Calculated properties

Sn-doped layered hexagonal Zn$_{0.67}$Mg$_{0.33}$O with charge-compensating cation vacancies (Sn on 4.17%, vacancies on 4.17% of cation sites), layers held flat, stress-free, one quasi-random Zn28Mg16Sn2O48 cell; HSE06 on r2SCAN+rVV10 geometries (remark: this method missed its lab check); computed electronic band gap (counting any defect levels) 3.0 eV
a bilayer of BiTeCl (Cl-Bi-Te from the bottom) on BiTeCl (Te-Bi-Cl from the bottom) in AbC AbC stacking, sites lettered from the bottom, anions in capitals; HSE06 on r2SCAN+rVV10 geometries (remark: not checked against measurements); computed electronic band gap 2.4 eV
polar orthorhombic (Pca21) ZrO2 with Y on 6.25% of the cation sites and W on 3.12% of the cation sites, stress-free, one quasi-random Zr29Y2WO64 cell; HSE06 on r2SCAN+rVV10 geometries (remark: not checked against measurements); computed electronic band gap (counting any defect levels) 4.0 eV
In-doped antipolar orthorhombic Pbca ZrO$_2$ with 6.25% In on the cation sites and 1.56% charge-compensating O vacancies on the O sites, clamped to the polar phase's (111) plane at +2% biaxial strain, in its own lowest orientation, one quasi-random Zr30In2O63 cell; r2SCAN+rVV10 (remark: not checked against measurements); computed electronic band gap (counting any defect levels) 3.9 eV
planar-constrained hexagonal h-AlN with 8.33% of the cations replaced by Sr and 8.33% by Ti, stress-free, one quasi-random Al40Sr4Ti4N48 cell; r2SCAN (remark: the same calculation in HSE06 missed its lab check); computed electronic band gap (counting any defect levels) 1.4 eV
α-In$_2$Se$_3$-structured bilayer In$_2$S$_3$ with cation coordination 4-6-6-4 and site sequence AbBcA BaCcB from bottom to top, at -2% biaxial strain, sites lettered from the bottom, anions in capitals; HSE06 on r2SCAN+rVV10 geometries (remark: not checked against measurements; a layer's own planes slip at some shifts, so it may keep its form only by symmetry); computed electronic band gap 2.0 eV
bilayer of GaSe-type Ga2SSe (S-Ga-Ga-Se from the bottom) on HfS2 in AbC BccB stacking, sites lettered from the bottom, anions in capitals, strained to a common lattice; rev-vdW-DF2 (remark: not checked against measurements); computed electronic band gap 1.0 eV
rock salt Al0.67Sc0.33N with As on 2.08% of the anion sites, stress-free, one quasi-random Al32Sc16N47As cell; HSE06 on r2SCAN+rVV10 geometries (remark: this method missed its lab check); computed electronic band gap (counting any defect levels) 2.3 eV
monoclinic (P21/c) Hf0.5Zr0.5O2 with Mg on 6.25% of the cation sites and Ta on 12.5% of the cation sites, stress-free, one quasi-random Hf13Zr13Ta4Mg2O64 cell; HSE06 (remark: not checked against measurements); computed electronic band gap (counting any defect levels) 5.2 eV
P21/c HfO$_2$ co-doped with 3.12% La on the cation sublattice and 1.56% H on the anion sublattice, stress-free, one quasi-random Hf31LaO63H cell; HSE06 on r2SCAN+rVV10 geometries (remark: not checked against measurements); computed electronic band gap (counting any defect levels) 5.7 eV
polar orthorhombic (Pca21) ZrO2 with Zn on 3.12% of the cation sites and compensating vacancies on 1.56% of the O sites, (111) film at -2% biaxial strain, one quasi-random Zr31ZnO63 cell, uniform polarization reversal through the tetragonal structure; HSE06 on r2SCAN+rVV10 geometries; computed electronic band gap (at the transition state) 5.2 eV
NbOFCl monolayer adopting the NbOI$_2$ structure, bridging Cl and F alternating, metals dimerized across Cl, relaxed from a polar start; PBEsol with spin-orbit coupling (remark: not checked against measurements; another form is lower than the polar one); computed electronic band gap 0.6 eV
P21/c HfO$_2$ with 6.25% of the cations replaced by Ba, charge-balanced by O vacancies at 3.12% site concentration, clamped to the polar phase's (001) plane at -2% biaxial strain, in its own lowest orientation, one quasi-random Hf30Ba2O62 cell; r2SCAN (remark: not checked against measurements; the monoclinic phase is strongly distorted); computed electronic band gap (counting any defect levels) 4.4 eV
antipolar orthorhombic (Pbca) ZrO2 with Ga on 12.5% of the cation sites and compensating vacancies on 3.12% of the O sites, clamped to the polar phase's (111) plane at +2% biaxial strain, in its own lowest orientation, one quasi-random Zr28Ga4O62 cell; LDA (remark: not checked against measurements); computed electronic band gap (counting any defect levels) 3.6 eV
bilayer of GaSe-type Ga2SSe (S-Ga-Ga-Se from the bottom) on SnS2 in AbC BccB stacking, sites lettered from the bottom, anions in capitals, strained to a common lattice; optB86b-vdW (remark: not checked against measurements); computed electronic band gap 0.9 eV
bilayer of WSiGeN4 (N-Si-N-W-N-Ge-N from the bottom) in AbBcBbA CaAbAaC stacking, sites lettered from the bottom, anions in capitals; HSE06 on r2SCAN+rVV10 geometries (remark: not checked against measurements); computed electronic band gap 1.6 eV
vacancy-compensated 12.5 cation% La-doped HfO$_2$ in the polar Pca21 structure (3.12% of O sites vacant, layer-by-layer dopant filling of adjoining cation planes stacked along a), stress-free, Hf28La4O62 cell, uniform polarization reversal with the polar and spacer layers swapping roles; HSE06 on r2SCAN+rVV10 geometries; computed electronic band gap (at the transition state) 5.5 eV
Y- and W-codoped o-HfO$_2$ (Pca2₁), Y at 6.25% and W at 3.12% of the cation sublattice, stress-free, one quasi-random Hf29Y2WO64 cell; LDA (remark: not checked against measurements); computed electronic band gap (counting any defect levels) 2.5 eV
a (110) superlattice of rock-salt MgO and ZnO, 1 and 1 cation planes in turn, stress-free, space group P4/mmm; G0W0@PBEsol on r2SCAN+rVV10 geometries (remark: not checked against measurements); computed electronic band gap 3.8 eV
rock salt AlN with As on 8.33% of the anion sites, stress-free, Al48N44As4 cell; r2SCAN (remark: the same calculation in HSE06 missed its lab check); computed electronic band gap (counting any defect levels) 1.9 eV
antipolar orthorhombic (Pbca) HfO2 with La on 12.5% of the cation sites, Si on 6.25% of the cation sites and compensating vacancies on 3.12% of the O sites, stress-free, one quasi-random Hf26La4Si2O62 cell; HSE06 on r2SCAN+rVV10 geometries (remark: not checked against measurements); computed electronic band gap (counting any defect levels) 5.7 eV
ZrO$_2$ in space group Pca2₁ (No. 29), (011) film at -2% biaxial strain, lowest unconstrained path found for polarization reversal in 32 formula units; HSE06 on r2SCAN+rVV10 geometries; computed electronic band gap (at the transition state) 5.6 eV
wurtzite Al0.75Sc0.25N with Mg on 4.17% of the cation sites and Zr on 4.17% of the cation sites, stress-free, one quasi-random Al32Sc12Zr2Mg2N48 cell; HSE06 on r2SCAN+rVV10 geometries (remark: this method missed its lab check); computed electronic band gap (counting any defect levels) 4.2 eV
tetragonal polymorph of HfO$_2$ (P42/nmc) with 3.12% of its cation sites taken by Si and 3.12% by Ce, stress-free, one quasi-random Hf30SiCeO64 cell; HSE06 on r2SCAN+rVV10 geometries (remark: not checked against measurements; the tetragonal cell is distorted, and is tetragonal only on average); computed electronic band gap (counting any defect levels) 4.1 eV
P42/nmc HfO$_2$ containing 3.12 cation% Mg, compensating O vacancies on 1.56% and further uncompensated O vacancies on 3.12% of the O sites, stress-free, one quasi-random Hf31MgO61 cell; PBEsol (remark: not checked against measurements; the tetragonal cell is distorted, and is tetragonal only on average; the atoms moved further after the cell was relaxed, which leaves some stress); computed electronic band gap (counting any defect levels) 1.2 eV
rock-salt phase of AlN containing 12.5 at.% Ca (cation basis) with a compensating N-site vacancy fraction of 4.17%, stress-free, one quasi-random Al42Ca6N46 cell; r2SCAN+rVV10 (remark: the same calculation in HSE06 missed its lab check); computed electronic band gap (counting any defect levels) 2.0 eV
B1 SrO with 1 substitutional Mg on the Sr sublattice per 16-formula-unit supercell, stress-free, space group R3m; DD-PBE0 on r2SCAN+rVV10 geometries (remark: not checked against measurements); computed electronic band gap 5.8 eV
Mg- and Mo-codoped o-ZrO$_2$ (Pca2₁), Mg at 6.25% and Mo at 6.25% of the cation sublattice, stress-free, one quasi-random Zr28Mg2Mo2O64 cell; HSE06 (remark: not checked against measurements); computed electronic band gap (counting any defect levels) 3.5 eV
monoclinic HfO$_2$, space group P21/c, with Y on 6.25% and P on 6.25% of cation sites, stress-free, one quasi-random Hf28Y2P2O64 cell; HSE06 on r2SCAN+rVV10 geometries (remark: not checked against measurements); computed electronic band gap (counting any defect levels) 5.5 eV
Ba- and W-codoped o-Hf$_{0.5}$Zr$_{0.5}$O$_2$ (Pca2₁), Ba at 3.12% and W at 3.12% of the cation sublattice, stress-free, one quasi-random Hf15Zr15BaWO64 cell; r2SCAN+rVV10 (remark: not checked against measurements); computed electronic band gap (counting any defect levels) 2.6 eV
Zn/Ti co-substituted wurtzite GaN with cation-site fractions of 16.7% Zn and 16.7% Ti, (0001) film at -2% biaxial strain, one quasi-random Ga32Zn8Ti8N48 cell; HSE06 on r2SCAN+rVV10 geometries (remark: this method missed its lab check); computed electronic band gap (counting any defect levels) 2.3 eV
perovskite SrZrO$_3$ with 1 substitutional Sc_Zr and 1 interstitial H in 8 formula units, lowest arrangement found, stress-free, space group P1; LDA (remark: not checked against measurements); computed electronic band gap 3.7 eV